DFT results

compound & case & method & remark & result \\
\hline
Se vacancy with added O near the interface of amorphous Al$_2$O$_3$ on monolayer WSe$_2$ & 1.6 Å inside the WSe$_2$ monolayer, measured from interface 1 & r2SCAN+rVV10 & one site in one model; one charge is only metastable; includes a wider rearrangement of the stack; the same calculation in HSE06 missed its lab check & transition level above valence band of monolayer WSe2 (0/-1) 1.62 eV \\
Se vacancy with added NH near the interface of amorphous HfO2 on monolayer WSe2 & 1.6 Å inside the WSe$_2$ monolayer, measured from interface 1 & r2SCAN+rVV10 & one site in one model; the passivant doesn't stay bonded at the defect; the same calculation in HSE06 missed its lab check & transition level above valence band of monolayer WSe2 (0/-2) 1.40 eV \\
Se vacancy with added F near the interface of h-BN on monolayer WSe2 & 1.6 Å inside the WSe$_2$ monolayer, measured from interface 1 & r2SCAN+rVV10 & one site in one model; includes a wider rearrangement of the stack; the same calculation in HSE06 missed its lab check & transition level above valence band of monolayer WSe2 (+1/0) 0.68 eV; transition level above valence band of monolayer WSe2 (0/-1) 1.30 eV \\